With GGA-PBEsol, we obtain for the band of the bend of CH bonded to two C and Rh (mixed with the C-C stretch of CH bonded to two C and Rh; the 3rd highest in wavenumber of 6 such; 2 modes per cell) at the reacting site before the step C5H5* + H* → CpH (earlier: CpH dissociates at a bond to H) on bare Rh(111) (1.0 nm² cell) (remark: not checked against measurements) an infrared intensity (per cell, field normal to the surface) of 0.3 km/mol.
With PBEsol (partly with r²SCAN force constants) + T-matrix and Boltzmann transport, we obtain for indium-site gadolinium (GdIn) in zinc-blende indium monoarsenide (neutral charge state) (remark: the same calculation in r2SCAN missed its lab check; the host's gap nearly or wholly closes in this functional) a threshold defect concentration (lowering the lattice thermal conductivity at 300 K by 10%) of 4.3e+18 cm⁻³ and a threshold defect concentration (lowering the lattice thermal conductivity at 300 K by 50%) of 1e+20 cm⁻³.
With r²SCAN on r²SCAN+rVV10 geometries, we obtain for the reaction Si-Si + H2 → Si-H + H-Si of one molecule with one Si-Si bond in amorphous Si₄₀O₇₀ cell representing SiOₓ at x = 1.75 (at one 2.33 Å bond picked for a low transition state and as typical, with the attacked Si bonded to 3 O and 1 Si, and the leaving Si to 2 O and 2 Si at angles of 103°, 113° and 114° to the bond) (remark: not checked against measurements; the glass is a bond-switching model) an energy of the molecule beside the bond before it reacts (relative to the free gas and the empty glass) of -0.01 eV.
With HSE06 on r²SCAN geometries, we obtain for an In atom (bonded to 6 O at 2.14 to 2.28 Å) in non-crystalline In-Zn oxide of metal composition In:Zn = 5:1 (defect-free, melt-quenched sample 5) (remark: such values missed their lab check, which had only other elements; a learned potential made the glass) a quadrupole coupling C_Q of ¹¹⁵In of 135 MHz.
With r²SCAN-D4/SMD//B3LYP-D4, we obtain for rupture of the Si–O linkage of Si(OSiH₃)₂(OH)-OH (a molecular model of SiO₂) in water on attack by HO₂⁻ (whose O–O linkage stays intact) (3 additional explicit water molecules, 1 M etchant, associative mechanism) (remark: this method missed its lab check) a Gibbs energy barrier at 25 °C (largest rise from the reactants or any minimum reached first) of 68.0 kJ/mol and a log10 of the Eyring rate per bond in s⁻¹ (25 °C, 1 mol/L of etchant) of 0.9.
Calculations on Hf on C's site in C in Fd-3m (charge -1, spin 1/2, about D2d symmetry, nucleus: C with 3 C at 1.49 Å and 1 Hf at 1.92 Å, 1.92 Å from the atom with the most spin, mean of 4 alike) with PBEsol on HSE06 geometries yield an isotropic ¹³C hyperfine coupling a of -6.16 MHz, an axial ¹³C hyperfine coupling b (A∥ = a + 2b) of -0.41 MHz and a net spin on the atom (in its Voronoi cell) of 0.022 electrons.
With r²SCAN, we obtain for the bcc Mo(110) / Nb-terminated A15 Nb3Al(001) junction (listed bottom to top, 12:3 surface-cell match, strain ≤ 2.6%, close-packed rows parallel) (remark: an idealized interface; the two crystals' first layers interlock) an interlayer spacing (between the lower Mo and the upper Nb3Al) of 0.39 Å.
With DFT-LDA, we obtain for polar orthorhombic (Pca21) Hf₀.₅Zr₀.₅O₂ with Mg on 6.25% of the cation sites and Nb on 12.5% of the cation sites (0 GPa, Hf₁₃Zr₁₃Nb₄Mg₂O₆₄ quasirandom supercell, single configuration) (remark: not checked against measurements) a calculated band gap (counting any defect levels) of 2.92 eV.
With r²SCAN, we obtain for interstitial H in amorphous In2O3 (Fermi level at the conduction band minimum, against ½H2) (remark: a learned potential made the glass; the activation energy is too high, to judge by measurements) a standard deviation over samples of the lowest formation energy plus long-range migration barrier (charge +1) of 0.08 eV.
With LAK with a full core hole on r²SCAN geometries, we obtain for an O atom (neighbours Ga at 1.89 Å (which has 4 O), Ga at 1.90 Å (4 O), Ga at 2.02 Å (4 O); 1.98 Å from the defect) at an O vacancy (charge 0; the missing O was bonded to 3 Ga; nearest metals Ga at 1.5 Å, Ga at 1.7 Å, Ga at 1.9 Å, Ga at 3.6 Å and Ga at 3.6 Å) in non-crystalline In-Ga oxide of metal composition In:Ga = 1:5 (1 eV line broadening, absolute energy scale set by the measured peak of ZnO) (remark: not checked against measurements; a learned potential made the glass) a peak cross-section of the O K-edge absorption (1st of 5 peaks) of 0.72 Mb, a peak cross-section of the O K-edge absorption (2nd of 5 peaks) of 0.71 Mb, a peak cross-section of the O K-edge absorption (3rd of 5 peaks) of 0.73 Mb, a peak cross-section of the O K-edge absorption (4th of 5 peaks) of 0.70 Mb and a peak cross-section of the O K-edge absorption (5th of 5 peaks) of 0.73 Mb.
Calculations on a Ga atom (bonded to 6 O; to 4 O without the defect; 3.02 Å from the defect) at an O vacancy holding two H (charge +2; as one H on metal and a hydroxyl; the missing O was bonded to 2 In and 1 Ga; nearest metals Ga at 1.9 Å, In at 2.3 Å, In at 2.4 Å, In at 3.4 Å and Ga at 3.5 Å) in non-crystalline In-Ga oxide of metal composition In:Ga = 1:2 with HSE06 on r²SCAN geometries (remark: such values missed their lab check; a learned potential made the glass; includes a lasting rearrangement of the glass; the sign means little, as η is near 1) yield a quadrupole coupling C_Q of ⁷¹Ga of -11.3 MHz.
With r²SCAN+rVV10 with HSE06 band edges, we obtain for Ba on Ge's site in cristobalite-like GeSe2 in I-42d (in the growth that favours it most, with chemical potentials relative to the elements of -5.19 eV for Ba and -0.9 eV for Ge) (remark: not converged with the cell's size; an unsure finite-size correction; not checked against measurements) a formation energy with Fermi level at valence band top (charge +4) of 2.06 eV and a formation energy with Fermi level at valence band top (charge +3) of 1.93 eV.